First-principles data

Task: estimate the PBEsol0 result for ordered Sn$_{0.5}$Ge$_{0.5}$Sb$_2$Te$_4$ [Cm] (remark: doubtful: the step to a band edge, which was taken from another method's bands, may not hold here).
Answer: computed energy band gap 1.08 eV

Task: estimate the HSE06@PBE result for ordered In$_{0.75}$Ga$_{0.25}$Se [Pm] (-3.6% axial strain along [100] at fixed cross-section).
Answer: computed energy band gap 1.24 eV

Q: What does DFT (PBEsol) give for Re$_2$MoO$_9$ [Cmmm] (remark: doubtful)?
A: The average DOS within approximately ±0.4 eV of the Fermi level is 0.286 states/eV per atom.

Q: What does MACE-MPA-0 (machine-learned potential) give for PtCoB$_2$ [Pmn2$_1$]?
A: The formation enthalpy is -0.13 eV per atom.

Task: estimate the SevenNet-l3i5 (machine-learned potential) result for ordered Sn$_{0.2}$Si$_{0.3}$Ge$_{0.5}$ [R3m].
Answer: bulk modulus 65 GPa

Q: What does DFT (PBEsol) give for ordered Mg$_{0.25}$Cd$_{0.5}$Zn$_{0.25}$S [Pm] (+2.4% (001) biaxial strain, out-of-plane dimension fixed)?
A: The harmonic mean of the directional hole effective masses is 0.445 m_e, the total energy per atom referenced to zero strain is 11.05 meV per atom and the average in-plane stress (tensile positive) is 3.092 GPa.

Task: estimate the hybrid DFT (HSE06) result for rock-salt CrN [Fm-3m] (remark: not the ground state).
Answer: magnetization M 1.50 μB per atom

Task: estimate the WC result for NbMn$_2$Al [Fm$\bar{3}$m].
Answer: average DOS within approximately ±0.2 eV of the Fermi level 0.760 states/eV per atom, average Fermi velocity 2.352 10⁵ m/s, spin polarization near E$_F$ -92.30 % and max. atomic spin moment m$_s$ 1.130 μB

Task: estimate the DFT (PBE) result for ordered Ga$_{0.5}$Al$_{0.5}$P$_{0.5}$Sb$_{0.5}$ [Pmm2].
Answer: speed of sound (shear waves, polycrystal) 2.980 km/s and Θ$_D$ (elastic) 335.9 K

Task: estimate the PET-OMat-S (machine-learned potential) result for Ni4GeSi3 [R3] (remark: without LO-TO splitting).
Answer: highest optical phonon frequency at Γ 358 1/cm

Task: estimate the DFT (r2SCAN) result for NbMoS$_3$Se [P3m1] (at a pressure of 1.5 GPa).
Answer: average DOS within approximately ±0.2 eV of the Fermi level 0.437 states/eV per atom

Task: estimate the EAM (force field) result for hcp Co (uniaxial [0001] strain of -1%).
Answer: total energy per atom referenced to zero strain 1.058 meV per atom and σ$_{uniaxial}$ (tensile > 0) -3.077 GPa